Calculated properties

With PET-MAD, we obtain for the (0001) facet of Ti2SnC MAX phase a machine-learned force field (MLFF) energy of side-by-side H2 dissociation products at MLFF-optimized geometries of -3.13 eV.